Calculated properties

When the (0 0 1) surface plane of Y-Ni-Zn compound YNi2Zn4 [P4_2/mnm] (thickness t = 4.0 Å) is calculated with r2SCAN, the γ_surf is 1.5 J/m2.
We ran LDA on neutral Zr on the Ru site (ZrRu) in Zr-Nb-Ru compound ZrNbRu2 [Fm-3m] (32-atom supercell, elemental reference states) (remark: doubtful: it includes the strain energy of another functional's geometry) and found that its E_form is 0.0 eV.
When neutral As on the Sb site (AsSb) (site 1 of 2) in Ga2In2AsSb3 [Amm2] (periodic cell with 32 atoms) is calculated with HSE06, the calculated highest occupied to lowest unoccupied eigenvalue gap is 0.000 eV.
We ran PBEsol on the (11-20) surface plane of LiErS2 (lithium erbium sulfide) [R-3m] (thickness t = 3.9 Å) and found that its calculated band-gap energy is 0.3 eV.
We ran r2SCAN on Tl2RbClBr2 [Cm] and found that its electron effective mass is 0.55 m_e.
We ran LDA on the (001) surface of SrRhAs [P213] (13.0 Å film) and found that its electron work function is 3.6 eV.
We ran LDA on a sheet of Bi4Sb2Se4Te5 [Cm] (2 layers) and found that its calculated band-gap energy is 0.3 eV.
We ran PBEsol+D3(BJ) on the (110) surface of Rb2SiF6 [Fm-3m] (11.9 Å film) and found that its E_vac − E_VBM is 8.0 eV.
We ran r2SCAN on S substituting for O in KBa2BiO [P2/m] (1 in 6) and found that its substitutional energy is 1.5 eV.
When a neutral Hg vacancy (VHg) in HgCu2SiSe4 [I-42m] (periodic cell with 32 atoms) is calculated with r2SCAN, the average outward movement of the atoms coordinating the defect site is -0.228 Å and the maximum host-atom displacement Δr_max is 0.242 Å.
We ran PBEsol on a Sn substitutional on Pt (SnPt) in Cu3Au-type Pt3Cr (1 out of 24) and found that its electronic density of states near the Fermi level (within about 0.4 eV) is 0.969 states/eV per atom, its spin polarization around the Fermi energy is 67.03 % and its maximum atom-resolved spin moment is 2.837 μB.
We ran HSE06 on a Zn substitutional on Mn (ZnMn) in Mn2IrN (manganese iridium nitride) [P-6m2] (1 out of 18) (remark: doubtful: the run may have ended in a false, metastable or unconverged electronic or spin state) and found that its net spin magnetization integrated over the cell is 64.25 μB and its maximum atom-resolved spin moment is 3.833 μB.
We ran SCAN on Lu2Y2S3O4 [Amm2] and found that its calculated band-gap energy is 2.4 eV.
We ran optB86b-vdW on the (10-10) surface of Pb3Sn3S2Se4 [P-3m1] (10.9 Å film) and found that its E_vac − E_VBM is 4.8 eV.
When neutral Cr on the Co site (CrCo) in Nb-Cr-Co compound Nb2Cr3Co [R-3m] (24-atom supercell, elemental reference states) is calculated with PET-OMat-S (machine-learned potential), the E_form is 0.2 eV.
We ran LDA on the (110) surface of TiV2Ru [F-43m] (4.2 Å film) (remark: doubtful: it includes the strain energy of another functional's geometry) and found that its γ_surf is 2.8 J/m2.
We ran r2SCAN on a Cu substitutional on Al (CuAl) in fluorite-type platinum dialuminide [Fm-3m] (1 out of 16) and found that its a is 5.893 Å, its average distance from the impurity site to the 4 nearest atoms is 2.583 Å and its relative variation of the volume per atom is -0.550 %.
We ran r2SCAN on a neutral C-on-Sn antisite in SnSi5CGe5 [Pmm2] (48-atom cell) and found that its electronic density of states near the Fermi level (within about 0.4 eV) is 0.078 states/eV per atom.
When neutral O in an interstitial position (O_{i}) in Ti2TaW2N5 (titanium tantalum tungsten nitride) [P3m1] (periodic cell with 40 atoms) is calculated with PBEsol, the electronic density of states near the Fermi level (within about 0.4 eV) is 0.397 states/eV per atom.
When a neutral Mn vacancy in Hf2Mn3Ge [R-3m] (24-atom cell) is calculated with PBEsol, the electronic density of states near the Fermi level (within about 0.4 eV) is 1.111 states/eV per atom.
When K2SiAsP [Ima2] is calculated with r2SCAN, the harmonic average of the effective mass of holes over crystal directions is 0.932 m_e, the G_VRH is 13.03 GPa, the Young's modulus E in the Hill approximation is 33.32 GPa, the mixing enthalpy with respect to Ibam K2SiP2 and Ibam K2SiAs2 is 2.823 meV atom⁻¹, the ν_VRH is 0.279 and the speed of sound (longitudinal, polycrystalline) is 4.138 km s⁻¹.
When Sr3Mg2In9 [C2/m] is calculated with r2SCAN+rVV10, the electronic density of states near the Fermi level (within about 0.4 eV) is 0.362 states/eV per atom.
When Ga6Al9As2P10Sb3 [C2] (close pair) is calculated with LDA (remark: doubtful: it includes the strain energy of another functional's geometry), the energy change ΔE on forming the pair from isolated defects is 0.040 eV.
When a neutral Sc vacancy (VSc) (site 2 of 2) in Sc3S4 (scandium sulfide) [I4/mmm] (supercell size: 35 atoms, chemical potential limit: Sc-rich) is calculated with r2SCAN, the E_form is 3.2 eV.
We ran r2SCAN on the (11-20) surface plane of BaHfP2 (barium hafnium phosphide) [R-3m] (thickness t = 9.7 Å) and found that its nearest-neighbor distance averaged over all atoms is 2.722 Å, its height difference between the highest and lowest nuclei in the film is 8.647 Å and its minimum nearest-neighbour distance is 2.480 Å.
When a neutral Ba vacancy (VBa) in Ba-Mg-Au-Ag compound BaMgAuAg [R3m] (32-atom supercell, elemental reference states) is calculated with r2SCAN+SOC (remark: doubtful: it includes the strain energy of another functional's geometry), the E_form is 2.7 eV.
We ran PBEsol on the (11-20) surface plane of AgMnSe2 (silver manganese selenide) [R3m] (thickness t = 5.5 Å) (remark: not the ground state) and found that its net magnetic moment μ is 1.0 Bohr magnetons per atom.
When the Pt-Pd-Ni compound Pt2PdNi5 [R3m] is calculated with EAM (force field), the elastic stiffness c44 is 52.91 GPa and the ν_VRH is 0.352.
We ran r2SCAN+D3(BJ) on the (11-20) surface plane of BaSnO3 (barium metastannate) [R-3] (thickness t = 11.4 Å) and found that its EA is 2.7 eV. When BaSnO3 (Pm-3m) is measured, the electron affinity is 3.91 eV.
We ran r2SCAN50 on La3In3Sc2O12 (lanthanum indium scandium oxide) [R3] and found that its calculated band-gap energy is 7.1 eV.
We ran GAM on Rh4Zr4Sb3As [P-43m] and found that its speed of sound (longitudinal, polycrystalline) is 5.029 km s⁻¹, its polycrystalline shear wave velocity is 2.730 km s⁻¹ and its Debye temperature from elastic wave velocities is 330.6 K.
We ran rigid-ion Morse (force field) on TiZr2GeO8 [Cmmm] and found that its volume is 11 Å^3/atom.